HSE06 ΔSCF gives a Ge atom (bonded to 1 Si at 2.41 Å and 2 Ge at 2.48 to 2.50 Å; 2.0 Å from the defect's centre; 6.1 Å into the Si0.5Ge0.5 from the interface) at a Si vacancy (charge -2; 4.9 Å into the Si0.5Ge0.5 from the interface) in a stack of coherently strained Si0.5Ge0.5 on (001) silicon (remark: atoms' shifts narrowly missed their lab check; one small model of the interface) a change in the same atom's Ge 2p binding energy on introducing the defect of -1.16 eV.
r²SCAN ΔSCF gives the F_i-In_Ge associate in Ge (at the measured lattice, charge 0, atom: Ge with 1 F at 1.85 Å and 3 Ge at 2.42 to 2.43 Å, 1.8 Å from the defect) (remark: such values missed their lab check; one k-point can split like atoms by about 0.3 eV) a Ge 2p core-level binding energy shift from the defect-free crystal of 0.67 eV, an initial-state Ge 2p binding-energy shift with respect to the pristine crystal of 0.47 eV and a final-state relaxation contribution to the Ge 2p BE shift from the perfect-lattice value of 0.20 eV.
r²SCAN ΔSCF on HSE06 geometries predicts that a Ge atom (bonded to 4 Si at 2.41 to 2.70 Å; 2.1 Å from the defect's centre; 7.4 Å into the Si0.75Ge0.25 from the interface) at a Ge vacancy (charge -2; 6.3 Å into the Si0.75Ge0.25 from the interface) in a stack of SiO2 on (001)-oriented Si0.75Ge0.25 strained to match the silicon lattice (remark: atoms' shifts narrowly missed their lab check; one small model of the interface; the alloy is an ordered stand-in) has a Ge 2p core-level shift (CLS) from the mean binding energy inside the Si0.75Ge0.25 in the absence of the defect of -1.09 eV.
PBEsol ΔSCF on r²SCAN geometries gives the O_i-Sb_Si associate in zinc-blende Si0.5Ge0.5 (an ordered alloy, charge -1, atom: Ge with 3 Si at 2.37 to 2.39 Å, 1 Sb at 2.63 Å and 1 O at 2.93 Å, 2.6 Å from the defect) (remark: such values missed their lab check; one k-point can split like atoms by about 0.3 eV) a Ge 2p core-level binding energy shift from the defect-free crystal of -0.19 eV.